Computed values

gallium antimonide (GaSb), substitutional hydrogen impurity at the antimony site (H_Sb), -2 charge state, H relaxes to an interstitial-like position next to the vacated site by DFT-r2SCAN (remark: rough, as an atom is too loosely held to be harmonic) → on-site force constant of H (softest direction) 0.8 eV/Å², on-site force constant of H (intermediate direction) 1.7 eV/Å², on-site force constant of H (stiffest direction) 10.0 eV/Å²
α-aluminum oxide [R3̄c], interstitial hydrogen (Hᵢ), defect charge of +1 by DFT-r2SCAN → on-site force constant of H (softest direction) 2.9 eV/Å², on-site force constant of H (intermediate direction) 6.0 eV/Å², on-site force constant of H (stiffest direction) 33.6 eV/Å²
BN [F-43m], H on N's site, charge +1, 1 unpaired electron by DFT-HSE06 (remark: from a small supercell, whose images affect the defect strongly) → on-site force constant of H (softest direction) 4.1 eV/Å², on-site force constant of H (intermediate direction) 4.2 eV/Å², on-site force constant of H (stiffest direction) 16.8 eV/Å²
corundum-type gallium(III) oxide, substitutional hydrogen impurity at the oxygen site (H_O), defect charge of +1 by DFT-HSE06 → on-site force constant of H (softest direction) 2.6 eV/Å², on-site force constant of H (intermediate direction) 3.6 eV/Å², on-site force constant of H (stiffest direction) 5.0 eV/Å²
gallium(III) phosphide (GaP), interstitial hydrogen (Hᵢ), defect charge of -1 by DFT-r2SCAN → on-site force constant of H (softest direction) 2.4 eV/Å², on-site force constant of H (intermediate direction) 2.4 eV/Å², on-site force constant of H (stiffest direction) 6.3 eV/Å²
bixbyite In2O3 [Ia-3], interstitial H, charge +1 by DFT-PBEsol → on-site force constant of H (softest direction) 2.8 eV/Å², on-site force constant of H (intermediate direction) 3.7 eV/Å², on-site force constant of H (stiffest direction) 31.6 eV/Å²
aluminum antimonide (AlSb), substitutional hydrogen impurity at the antimony site (H_Sb), -2 charge state, H relaxes to an interstitial-like position next to the vacated site by DFT-r2SCAN (remark: rough, as an atom is too loosely held to be harmonic) → on-site force constant of H (softest direction) 0.8 eV/Å², on-site force constant of H (intermediate direction) 0.9 eV/Å², on-site force constant of H (stiffest direction) 10.5 eV/Å²
3C-SiC [F-43m], interstitial H, charge -1 by DFT-r2SCAN → on-site force constant of H (in any direction) 7.2 eV/Å²
cubic aluminium phosphide, substitutional hydrogen impurity at the phosphorus site (H_P), q = +2, H displaced from the lattice site after relaxation by DFT-PBEsol → on-site force constant of H (softest direction) 1.5 eV/Å², on-site force constant of H (intermediate direction) 1.9 eV/Å², on-site force constant of H (stiffest direction) 2.9 eV/Å²
diamond-cubic Ge [Fd-3m], H on Ge's site, charge -3, H relaxed off the site, like an interstitial beside a vacancy by DFT-r2SCAN (remark: rough, as its electronic state depends on the k-points; rough, as an atom is too loosely held to be harmonic; sensitive to a small gap between the defect's levels) → on-site force constant of H (softest direction) 0.5 eV/Å², on-site force constant of H (intermediate direction) 0.5 eV/Å², on-site force constant of H (stiffest direction) 14.2 eV/Å²
monoclinic hafnia [P2₁/c], substitutional hydrogen impurity at the oxygen site (H_O), threefold-coordinated O site, +1 charge state by DFT-PBEsol → on-site force constant of H (softest direction) 1.8 eV/Å², on-site force constant of H (intermediate direction) 4.5 eV/Å², on-site force constant of H (stiffest direction) 6.9 eV/Å²
cubic boron arsenide, substitutional hydrogen impurity at the arsenic site (H_As), charge q = 0, with off-site relaxation of H by DFT-HSE06 (remark: from a small supercell, whose images affect the defect strongly) → on-site force constant of H (softest direction) 2.8 eV/Å², on-site force constant of H (intermediate direction) 2.8 eV/Å², on-site force constant of H (stiffest direction) 25.1 eV/Å²
indium(III) nitride (InN), substitutional hydrogen impurity at the nitrogen site (H_N), defect charge of +2 by DFT-HSE06 (remark: rough, as an atom is too loosely held to be harmonic) → on-site force constant of H (softest direction) 1.3 eV/Å², on-site force constant of H (intermediate direction) 1.3 eV/Å², on-site force constant of H (stiffest direction) 1.5 eV/Å²
aluminum nitride (AlN), substitutional hydrogen impurity at the nitrogen site (H_N), defect charge of +2 by DFT-r2SCAN → on-site force constant of H (softest direction) 2.7 eV/Å², on-site force constant of H (intermediate direction) 3.1 eV/Å², on-site force constant of H (stiffest direction) 3.1 eV/Å²
cubic carbon (C) [Fd3̄m], interstitial hydrogen (Hᵢ), defect charge of -1 by DFT-PBEsol (remark: from a small supercell, whose images affect the defect strongly) → on-site force constant of H (softest direction) 6.5 eV/Å², on-site force constant of H (intermediate direction) 6.5 eV/Å², on-site force constant of H (stiffest direction) 22.2 eV/Å²
indium(III) arsenide (InAs), interstitial hydrogen (Hᵢ), defect charge of +1 by DFT-PBEsol (remark: the host's gap nearly or wholly closes in this functional; rough, as an atom is too loosely held to be harmonic) → on-site force constant of H (softest direction) 0.4 eV/Å², on-site force constant of H (intermediate direction) 0.4 eV/Å², on-site force constant of H (stiffest direction) 14.9 eV/Å²
zinc-blende BP [F-43m], interstitial H, charge -1 by DFT-PBEsol (remark: from a small supercell, whose images affect the defect strongly) → on-site force constant of H (in any direction) 4.1 eV/Å²
β-Si3N4 [P63/m], H on N's site, 2c (on the threefold axis) N site, neutral, H relaxed off the site by DFT-HSE06 (remark: its small supercell probably lowers the symmetry; rough, as an atom is too loosely held to be harmonic) → on-site force constant of H (softest direction) 1.8 eV/Å², on-site force constant of H (intermediate direction) 3.0 eV/Å², on-site force constant of H (stiffest direction) 24.2 eV/Å²
indium(III) phosphide (InP), substitutional hydrogen impurity at the phosphorus site (H_P), q = +2, H displaced from the lattice site after relaxation by DFT-PBEsol → on-site force constant of H (softest direction) 1.1 eV/Å², on-site force constant of H (intermediate direction) 1.5 eV/Å², on-site force constant of H (stiffest direction) 2.5 eV/Å²